First-principles data

| formula | case | functional | distance from Ga to Sb (the 4 nearest Sb) [Å] | stretching force constant between Ga and Sb (the 4 nearest Sb) [eV/Å²] |
|---|---|---|---|---|
| cubic AlSb | substitutional Ga impurity at the Al site, charge state q = 0 | DFT (r2SCAN) | 2.66 | 4.8 |